Simulation summary

Calculations on C on Si's site next to Zn on Si's site in diamond cubic Si [Fd-3m] (charge 0, C3v symmetry, atom: the defect's C, with 3 Si and 1 Zn as neighbours) with r²SCAN (remark: a nearby empty level may soften the modes too much; another spin is lower in r2SCAN) yield a single-atom spring constant k_max along the stiffest direction with all other atoms clamped of 15.8 eV/Å², a middle eigenvalue of the on-site force-constant matrix with all other atoms held fixed of 15.4 eV/Å² and an on-site force constant along the softest direction (all other atoms fixed) of 11.1 eV/Å².
With ωB97M-V//r2SCAN+rVV10, we obtain for TaF₅(ads) on surface-fluorinated α-phase Al₂O₃(0001) with 15.3 bridging F per 100 Å² (non-dissociative adsorption, θ = 0.73 nm⁻²) (remark: not checked against measurements; counts from the monomer, though the vapour can be largely dimers) an E_ads (negative for stable adsorption) of -0.35 eV.
Calculations on the twin boundary on (415̄2) in hcp Ru with RPBE (remark: not checked against measurements) yield an ideal work of separation of 3.97 J/m².
With DD-PBE0 + transition-state theory with r2SCAN prefactors, we obtain for H interstitial in low-density amorphous InGaZnO₄ (5.53 g/cm³) (simulation cell of 168 atoms, sample ID 1) (remark: a learned potential made the glass; the activation energy is too high, to judge by measurements) a common logarithm of the defect's diffusion coefficient in cm² s⁻¹, charge state +1, 100 °C of -16.6, a common logarithm of the defect's diffusion coefficient in cm² s⁻¹, charge state +1, 200 °C of -13.3, a common logarithm of the defect's diffusion coefficient in cm² s⁻¹, charge state +1, 300 °C of -11.2 and a common logarithm of the defect's diffusion coefficient in cm² s⁻¹, charge state +1, 400 °C of -9.7.
With rev-vdW-DF2, we obtain for atomic O adsorbed on bare TiN(111), ending in Ti (coverage 1.08 per nm²) (remark: the same calculation in r2SCAN+rVV10 missed its lab check) an E_ads (negative for stable adsorption) of -8.75 eV and an energy of adsorption from half an isolated O₂ molecule of -5.67 eV.
With r²SCAN, we obtain for a random fcc Ir₀.₅Pt₀.₅ solid solution a cell length a of 3.891 Å, a mean first-neighbor Ir-Ir distance of 2.726 Å, a mean first-neighbor Ir-Pt distance of 2.756 Å and a mean first-neighbor Pt-Pt distance of 2.771 Å.
Calculations on Ru(Hf) in monoclinic HfO₂ [P2₁/c] (spin state with total moment 0 μB for defect charge -2 and 1 μB for defect charge -3) with HSE06 (remark: one charge is never the lowest (negative U)) yield a trap level E_t − E_v (2-/3-) of 5.31 eV and a trap depth E_c − E_t (2-/3-) of 0.41 eV.
Calculations on the gas-phase dissociation GaMe2(PH3) → GaMe(PH3) + CH3 with CCSD(T)//ωB97X-D3(BJ) (remark: not checked against measurements) yield a bond dissociation energy at 0 K of 1.54 eV.
Calculations on interstitial Mo in cubic Y2O3 [Ia-3] (with the pure elements as reservoirs) with rev-vdW-DF2 with HSE06 band edges (remark: a lower state may be missing; not checked against measurements) yield an E_form (E_F at midgap) of 3.81 eV and a favoured charge state with the Fermi energy at the middle of the band gap of 2 e.
Calculations on C6* chain scission to CCCC* and C2* on Mo(321) (chain-C6: a chain of bare carbon atoms) with rev-vdW-DF2 (remark: this method missed its lab check; further bonds break past the saddle) yield an energy barrier for the surface reaction from the adsorbed initial state of 0.48 eV.
With RPBE, we obtain for an N dangling bond (backed by three Ga) near the interface of SiO2 on the polar faces of GaN (0.9 Å into the GaN from interface 2, the N face, (000-1), of GaN against SiO2, total charge 0, reaction: N• + H2 → N-H + H) (remark: one path at one site in one model; not checked against measurements) a relative energy of the initial state (zero: separated neutral dangling bond and H₂ gas molecule) of 0.20 eV, an energy of the final state with respect to the neutral dangling bond plus free H₂ of -0.02 eV and a total-energy change from separated reactants to separated products of -0.12 eV.
Calculations on adsorbed atomic Cl on the (111) surface of Cu [Fm-3m] (unreconstructed, with the A step (close-packed, with a square microfacet), on the vicinal (557) surface with terraces 12.4 Å wide, one Cl per 7.6 Å of step, with Cl in the terrace's middle, in an hcp hollow, bonded to 3 Cu of the terrace) with GGA-PBEsol yield a perpendicular distance d_⊥ above the bulk-terminated terrace of 1.83 Å and a shortest chlorine-copper distance of 2.34 Å.